oxygen-vacancy–nitrogen complex near the amorphous SiO2/amorphous InGaZnO4 interface (model no. 2), 1.3 Å into the a-InGaZnO4 from interface 2 | HSE06 (remark: one site in one model; the passivant doesn't stay bonded at the defect; this method missed its lab check) | 14N isotropic hyperfine interaction at the main spin-bearing atom, charge state +4 17.0 MHz
O-vacancy complex with 2 N in place of 2 neighboring O, near the interface between amorphous Al2O3 and the amorphous InGaZnO4 beneath it, 0.7 Å into the a-InGaZnO4 from interface 2 | HSE06 (remark: one site in one model; this method missed its lab check) | 14N isotropic hyperfine interaction at the main spin-bearing atom, charge state +3 22.9 MHz